- SrCaTe2 in R-3m, #166: DFT-HSE06 calculated electronic band gap 2.34 eV
- K6CdO4 in P63mc: DFT-r2SCAN Vzz at the Cd nucleus -1.25 ×10²¹ V/m², ηQ(Cd) 0.00